Computed values

Task: estimate the PET-MAD-S 1.6 (machine-learned potential) result for AuAgCs2S2 (P-6m2, #187).
Answer: heat of formation -0.8 eV/atom

Task: estimate the DFT-LDA result for Cu3NiTi8 (P4/mmm, #123) (remark: doubtful: it includes the strain energy of another functional's geometry).
Answer: heat of formation -0.1 eV/atom

Task: estimate the r2SCAN meta-GGA result for Cu3InSb2 (Cmcm).
Answer: heat of formation 0.0 eV/atom

Q: What does SevenNet-0 (machine-learned potential) give for YLaO2Te (I4mm, #107)?
A: The heat of formation is -3.0 eV/atom.

Q: What does GGA-PBEsol give for RbKCuAs (P21/m)?
A: The heat of formation is -0.3 eV/atom.

Q: What does HSE06+D3(BJ) give for C8H10N2Se6 (P1, #1) (remark: doubtful: it includes the strain energy of another functional's geometry)?
A: The heat of formation is 0.2 eV/atom.

Q: What does r2SCAN+D3(BJ) give for HfZrTiSe6 (Cm)?
A: The heat of formation is -1.5 eV/atom.

Q: What does PET-OMat-S (machine-learned potential) give for RhAgPtNiAl4 (Pmmm)?
A: The heat of formation is -0.7 eV/atom.

Task: estimate the vdW-DF result for Hf4ZrS8Te2 (C2/m) (remark: doubtful: it includes the strain energy of another functional's geometry).
Answer: heat of formation -1.7 eV/atom

Q: What does rev-vdW-DF2 give for MoCuSe3Te (Pm, #6)?
A: The heat of formation is -0.1 eV/atom.

Task: estimate the r2SCAN meta-GGA result for VNbSe4 (Pm, #6) (remark: doubtful: it includes the strain energy of another functional's geometry).
Answer: heat of formation -0.9 eV/atom

Q: What does r2SCAN meta-GGA give for Zn4NaAs3 (P4/mmm, #123)?
A: The heat of formation is -0.3 eV/atom.